Computed values

AgPtY2 (space group #123), (110)-oriented surface, 9.9-Å-thick slab by HSE06 → work function Φ 3.13 eV
Co2LaAsN (space group #63), (100)-oriented surface, 7.5-Å-thick slab by HSEsol (remark: doubtful: this k-mesh is coarse for a metal) → work function Φ 3.64 eV
SrIrIn2Ga2 (space group Pmma), (001) surface, 21.8 Å film by BEEF-vdW → work function Φ 3.28 eV
ordered In0.8Al0.2As (space group #82), (100)-oriented surface, 4.7-Å-thick slab by r2SCAN (remark: doubtful) → work function Φ 4.39 eV
Ni2CoMoSi5 (space group #119), (100)-oriented surface, 3.8-Å-thick slab by HSE06 → work function Φ 4.55 eV
Nb2CSTe (space group #156), ultrathin sheet, 3-layer-thick film by optB88-vdW (remark: doubtful) → work function Φ 6.02 eV
AlV8Ge2 (space group #12), (100)-oriented surface, 10.8-Å-thick slab by HISS → work function Φ 4.07 eV
YB4 (yttrium tetraboride) (space group #127), (101)-oriented surface, 3.5-Å-thick slab by r2SCAN → work function Φ 4.05 eV; vs lab value: YB4 (phase not stated): work function = 3.2 eV (1530 to 1890 K, Richardson value, powder cathode on Ta after conditioning, thermionic emission)
CuY2Mg2 (space group #72), (110)-oriented surface, 11.5-Å-thick slab by r2SCAN+D3(BJ)+SOC → work function Φ 3.39 eV
AuV2S4 (space group #44), (110)-oriented surface, 15.3-Å-thick slab by PBEsol → work function Φ 4.77 eV
In2Ba3Ge2 (space group #71), (100)-oriented surface, 11.2-Å-thick slab by BEEF-vdW → work function Φ 3.31 eV
PtY2Te (space group #166), (11-20)-oriented surface, 8.2-Å-thick slab by r2SCAN+D3(BJ) → work function Φ 3.43 eV
Sc2RuIr, (110) film, about 9 Å thick, with Co for the outermost Ir by HSE06 (remark: doubtful) → work function Φ 3.80 eV
GaZr4Si, slab model of the (101) surface, with a thickness of about 8 Å, orientation given in the ordered crystal's own axes by r2SCAN → work function Φ 3.46 eV
Pt3Yb (space group #221), (111)-oriented surface, 4.7-Å-thick slab by HSE06 → work function Φ 3.92 eV
Ti3MoC3 (space group Cmcm), (001) surface, 10.7 Å film by PBEsol → work function Φ 4.23 eV